When FeMn2PtNi4 (Pmmm) is calculated with v2-sregTM (remark: not the ground state), the magnetization M is 1.6 μB per atom.

When FeMnPt3Ni intermetallic (P4mm, tetragonal) (at p = 6 GPa) is calculated with PBEsol (remark: not the ground state), the magnetization M is 1.0 μB per atom.

When Ca3Mn2FeO9 (P3m1) is calculated with r2SCAN, the magnetization M is 0.3 μB per atom.

We ran HSE06 on MnFe3Co3Pt intermetallic (P4mm, tetragonal) (-2% (001) biaxial strain) (remark: not the ground state) and found that its magnetization M is 2.5 μB per atom.

When Co2Pt2CuRu2 intermetallic (Pm, monoclinic) is calculated with r2SCAN+rVV10, the magnetization M is 0.6 μB per atom.

When americium chloride (AmCl2) (P2_1/c, monoclinic) is calculated with PBEsol+U+SOC, the magnetization M is 2.2 μB per atom.

When NbCo2Pt intermetallic (P4/mmm, tetragonal) is calculated with optB86b-vdW+SOC, the magnetization M is 0.2 μB per atom.

When V2CoAuNi8 (P-4m2) is calculated with r2SCAN (remark: doubtful), the magnetization M is 0.2 μB per atom.

When lithium cobalt nitride (Li4CoN2) (Immm, orthorhombic) is calculated with PBEsol, the magnetization M is 0.2 μB per atom.

We ran HSE06 on LiEuBi intermetallic (P6_3/mmc, hexagonal) (lattice parameters set to LiBaBi values) and found that its magnetization M is 2.3 μB per atom.

We ran vdW-DF2 on FeCo2Pt4Ni (P2/m) and found that its magnetization M is 1.0 μB per atom.

When tungsten titanium oxide (WTi3O8) (Immm, orthorhombic) (+1.2% (001) biaxial strain) is calculated with r2SCAN, the magnetization M is 0.2 μB per atom.

We ran LDA (VWN) on NpAl3 intermetallic (Pm-3m, cubic) (+4.5% [110] uniaxial strain) (remark: not the ground state) and found that its magnetization M is 1.0 μB per atom.

When corundum-type V2O3 (+3% uniaxial deformation along [11-20], cell otherwise fixed) is calculated with HSE06, the magnetization M is 0.8 μB per atom.

We ran PBEsol on Pt3Ni3Mg2 (Pmmm) and found that its magnetization M is 0.2 μB per atom.

We ran HISS on Co2Ni2Cu3 (Imm2) and found that its magnetization M is 0.8 μB per atom.

When scandium manganese titanium oxide (Sc2MnTiO6) (R3, rhombohedral) is calculated with r2SCAN+rVV10, the magnetization M is 0.5 μB per atom.

When thallium praseodymium cadmium selenide (TlPrCdSe3) (Cmcm, orthorhombic) is calculated with HSE06, the magnetization M is 0.3 μB per atom.

When MnFe5CoNi intermetallic (Immm, orthorhombic) is calculated with PBEsol, the magnetization M is 2.0 μB per atom.

We ran PBEsol on MnNi5Fe2 (I4/mmm) (-2% biaxial strain in the (001) plane) and found that its magnetization M is 1.4 μB per atom.

We ran r2SCAN+rVV10 on NiCo6Ag intermetallic (P4/mmm, tetragonal) (at p = 9 GPa) and found that its magnetization M is 1.5 μB per atom.

When Fe5Co2 intermetallic (C2/m, monoclinic) (-1.5% [010] uniaxial strain) is calculated with PBEsol, the magnetization M is 2.3 μB per atom.

When gadolinium aluminum oxide (Gd3AlO) (P-4m2, tetragonal) is calculated with PBEsol, the magnetization M is 0.0 μB per atom.

We ran HSE06+D3(BJ) on C14H22CuN4 (P-1) (at 1 GPa) (remark: doubtful: the cell isn't fully relaxed) and found that its magnetization M is 0.0 μB per atom.